Ti2CuAg3 (P-6m2) (-0.75% equibiaxial strain in (11-20)) was studied in SevenNet-l3i5 (machine-learned potential), where its lowest optical phonon at the zone centre (negative if imaginary) equals -47.30 cm⁻¹.
Within HSE06 hybrid DFT, Nb3Au2 (I4/mmm) (-1.5% strain applied along the [100] axis) is found to have a lowest optical phonon at the zone centre (negative if imaginary) of 94.33 cm⁻¹.
CdPbSn2S3Se (Pm) (using the PbGeSn2S3Se cell parameters) was studied in DFT (PBEsol), where its lowest optical phonon at the zone centre (negative if imaginary) equals 43.51 cm⁻¹.
Within PET-MAD-S 1.6 (machine-learned potential), LaAuSi (Pmmm) is found to have a lowest optical phonon at the zone centre (negative if imaginary) of 58.43 cm⁻¹.
Within DFT (PBEsol), V4Al3 (I4/mmm) is found to have a lowest optical phonon at the zone centre (negative if imaginary) of 145.8 cm⁻¹, a resistivity from phonons at 300 K (in the basal plane) of 14.06 μΩ cm, a resistivity from phonons at 300 K (along c) of 96.36 μΩ cm, an electron-phonon coupling constant λ of 0.287 and an electrons' mean free path at 300 K of 7.149 nm.
Within DFT (PBEsol), TaRu2Ag (I-4m2) is found to have a lowest optical phonon at the zone centre (negative if imaginary) of 64.65 cm⁻¹.
ZrAlGa2 (P4/mmm) (using the ZrZnGa2 cell parameters) was studied in HSE06 hybrid DFT, where its lowest optical phonon at the zone centre (negative if imaginary) equals 127.7 cm⁻¹.
Ga3AlPAs3 (Pmm2) (-0.75% uniaxial strain along [010]) was studied in r2SCAN meta-GGA, where its lowest optical phonon at the zone centre (negative if imaginary) equals 72.84 cm⁻¹, its mean electronic relative permittivity equals 10.09 and its long-wavelength refractive index (mean over directions) equals 3.176.
Within r2SCAN meta-GGA, InMnVH6 (P312) (remark: doubtful: the cell isn't fully relaxed) is found to have a lowest optical phonon at the zone centre (negative if imaginary) of 42.91 cm⁻¹.
Within DFT (PBEsol), Ta2Pd (I4/mmm) is found to have a lowest optical phonon at the zone centre (negative if imaginary) of 95.40 cm⁻¹.
Within r2SCAN meta-GGA, Ti3Sn (Pm-3m) is found to have a lowest optical phonon at the zone centre (negative if imaginary) of 161.8 cm⁻¹.
Li2ZnGeS4 (I-42m) was studied in PET-MAD-S 1.6 (machine-learned potential), where its lowest optical phonon at the zone centre (negative if imaginary) equals 110.1 cm⁻¹.
Within HSE06 hybrid DFT, AgLiHgSiS4 (I-4) (using the AgLiHgSiSe4 cell parameters) is found to have a lowest optical phonon at the zone centre (negative if imaginary) of 35.40 cm⁻¹.
CdGaAsO (R3m) was studied in HSE06 hybrid DFT, where its lowest optical phonon at the zone centre (negative if imaginary) equals 61.06 cm⁻¹.
Li2InGaTe4 (I-42m) was studied in MACE-MPA-0 (machine-learned potential), where its lowest optical phonon at the zone centre (negative if imaginary) equals 49.34 cm⁻¹.
Within DFT (PBEsol), LaCuSb (P-6m2) (on the lattice of LaPtSb) is found to have a lowest optical phonon at the zone centre (negative if imaginary) of 52.62 cm⁻¹.
Within HSE06 hybrid DFT, Hg2Mg2Se3Te (P-4m2) ((100)-plane biaxial strain: +1.6%, cell clamped out of plane) is found to have a lowest optical phonon at the zone centre (negative if imaginary) of 20.00 cm⁻¹.
BaCu2TiS3Se (P1) was studied in DFT (PBEsol), where its lowest optical phonon at the zone centre (negative if imaginary) equals 44.18 cm⁻¹.
Rb2SCl4IBr (I4mm) was studied in r2SCAN meta-GGA, where its lowest optical phonon at the zone centre (negative if imaginary) equals 18.54 cm⁻¹, its mean electronic relative permittivity equals 4.136 and its long-wavelength refractive index (mean over directions) equals 2.034.
Within optPBE-vdW, Cs2NaCdF6 (Fm-3m) (at 4 GPa) is found to have a lowest optical phonon at the zone centre (negative if imaginary) of 78.38 cm⁻¹.
LaPtAl3 (I4mm) was studied in PET-OMAD-S (machine-learned potential), where its lowest optical phonon at the zone centre (negative if imaginary) equals 75.85 cm⁻¹.
chalcopyrite silver gallium telluride was studied in DFT (PBEsol), where its lowest optical phonon at the zone centre (negative if imaginary) equals 31.15 cm⁻¹.
Within PET-OMat-S (machine-learned potential), La3YBi4 (Cmmm) ([100]–[001] shear strain: +2.25%) is found to have a lowest optical phonon at the zone centre (negative if imaginary) of 43.44 cm⁻¹.
Within DFT (PBEsol), Sr2Hf3O8 (C2/m) (at 3 GPa) is found to have a lowest optical phonon at the zone centre (negative if imaginary) of 86.50 cm⁻¹, a mean electronic relative permittivity of 3.859 and a long-wavelength refractive index (mean over directions) of 1.964.